Computed values

Within DFT (PBEsol), Ag2Ga2STe3 [C2] (at 4.5 GPa) (remark: without LO-TO splitting) is found to have a top zone-centre optical mode of 350 cm-1.

NbV2SiC4 [P3m1] was studied in MACE-MPA-0 (machine-learned potential), where its formation energy equals 0.03 eV atom⁻¹.